{"compound": "Sr2MgCu3As4", "space_group": "P-4m2", "system": "neutral Cu vacancy (5-fold site), 40-atom cell", "method": "r²SCAN", "mean outward NN displacement Δr around the defect [Å]": -0.021, "largest displacement of a host atom [Å]": 0.073}